formula, symmetry, system, functional, remark, calculated smallest direct gap [eV]
hexagonal W₂MoS₆, "P6̄m2, #187", -, HSE03, -, 1.776
GaBP2, P3m1, -0.8% biaxial strain in the (11-20) plane, v2-sregTM, doubtful: the gap is so narrow that the bands may be crossed or inverted, 0.603
tetragonal PbTaNO₂, "P4mm, #99", -, SCAN, -, 2.331
Ca3MgZn2N2As2, Pm, -, r²SCAN+D4, -, 0.944